| compound | space group | case | method | remark | result |
|---|---|---|---|---|---|
| Mo3Al | Pm-3n | substitutional titanium impurity at the aluminum site (TiAl) | RPBE | not checked against measurements | E_f − E_f,min for Ti sites, Mo-rich limit bounded by zero native defect formation energy 0.00 eV; E_f − E_f,min for Ti sites, Al-rich limit bounded by zero native defect formation energy 1.93 eV; ΔEf relative to the most stable Ti site (midpoint chemical potentials) 0.67 eV |
| CoSi | P2_13 | substitutional titanium impurity at the silicon site (TiSi) | r²SCAN | not checked against measurements | E_f − E_f,min for Ti sites, Co-rich limit bounded by zero native defect formation energy 0.00 eV; E_f − E_f,min for Ti sites, Si-rich limit bounded by zero native defect formation energy 0.13 eV; ΔEf relative to the most stable Ti site (midpoint chemical potentials) 0.00 eV |
| RhAl | Pm-3m | substitutional titanium impurity at the rhodium site (TiRh) | RPBE | not checked against measurements; it's magnetic in only some functionals | E_f − E_f,min for Ti sites, Rh-rich limit bounded by zero native defect formation energy 3.39 eV; E_f − E_f,min for Ti sites, Al-rich limit bounded by zero native defect formation energy 0.36 eV; ΔEf relative to the most stable Ti site (midpoint chemical potentials) 1.88 eV |
| CoSi2 | Fm-3m | interstitial Ti | PBEsol | not checked against measurements | E_f − E_f,min for Ti sites, Co-rich limit bounded by zero native defect formation energy 0.00 eV; E_f − E_f,min for Ti sites, Si-rich limit bounded by zero native defect formation energy 0.00 eV; ΔEf relative to the most stable Ti site (midpoint chemical potentials) 0.00 eV |
| Al3Nb | I4/mmm | substitutional titanium impurity at the aluminum site (TiAl), 4d Wyckoff site of Al, TiAl3 structure type, Pearson symbol tI8 | r²SCAN | not checked against measurements | E_f − E_f,min for Ti sites, Al-rich limit bounded by zero native defect formation energy 3.74 eV; E_f − E_f,min for Ti sites, Nb-rich limit bounded by zero native defect formation energy 0.40 eV; ΔEf relative to the most stable Ti site (midpoint chemical potentials) 1.55 eV |
| Al3Zr | I4/mmm | substitutional titanium impurity at the zirconium site (TiZr), Strukturbericht D0_23 | PBEsol | not checked against measurements | E_f − E_f,min for Ti sites, Al-rich limit bounded by zero native defect formation energy 0.00 eV; E_f − E_f,min for Ti sites, Zr-rich limit bounded by zero native defect formation energy 0.69 eV; ΔEf relative to the most stable Ti site (midpoint chemical potentials) 0.00 eV |
| NbSi2 | P6_222 | substitutional titanium impurity at the silicon site (TiSi) | PBEsol | not checked against measurements | E_f − E_f,min for Ti sites, Nb-rich limit bounded by zero native defect formation energy 0.00 eV; E_f − E_f,min for Ti sites, Si-rich limit bounded by zero native defect formation energy 5.59 eV; ΔEf relative to the most stable Ti site (midpoint chemical potentials) 2.32 eV |
| RuAl | Pm-3m | Ti on Al's site | r²SCAN | not checked against measurements | E_f − E_f,min for Ti sites, Ru-rich limit bounded by zero native defect formation energy 0.00 eV; E_f − E_f,min for Ti sites, Al-rich limit bounded by zero native defect formation energy 0.00 eV; ΔEf relative to the most stable Ti site (midpoint chemical potentials) 0.00 eV |
| TaSi2 | P6_222 | substitutional titanium impurity at the tantalum site (TiTa) | RPBE | not checked against measurements | E_f − E_f,min for Ti sites, Ta-rich limit bounded by zero native defect formation energy 0.65 eV; E_f − E_f,min for Ti sites, Si-rich limit bounded by zero native defect formation energy 0.00 eV; ΔEf relative to the most stable Ti site (midpoint chemical potentials) 0.00 eV |
| Mo3Si | Pm-3n | substitutional titanium impurity at the silicon site (TiSi) | PBEsol | not checked against measurements | E_f − E_f,min for Ti sites, Mo-rich limit bounded by zero native defect formation energy 0.00 eV; E_f − E_f,min for Ti sites, Si-rich limit bounded by zero native defect formation energy 3.49 eV; ΔEf relative to the most stable Ti site (midpoint chemical potentials) 1.63 eV |
| NiSi | Pnma | substitutional titanium impurity at the silicon site (TiSi) | r²SCAN | not checked against measurements | E_f − E_f,min for Ti sites, Ni-rich limit bounded by zero native defect formation energy 0.00 eV; E_f − E_f,min for Ti sites, Si-rich limit bounded by zero native defect formation energy 2.11 eV; ΔEf relative to the most stable Ti site (midpoint chemical potentials) 0.01 eV |
| RhSi | Pnma | substitutional titanium impurity at the silicon site (TiSi) | r²SCAN | not checked against measurements | E_f − E_f,min for Ti sites, Rh-rich limit bounded by zero native defect formation energy 0.00 eV; E_f − E_f,min for Ti sites, Si-rich limit bounded by zero native defect formation energy 2.79 eV; ΔEf relative to the most stable Ti site (midpoint chemical potentials) 0.00 eV |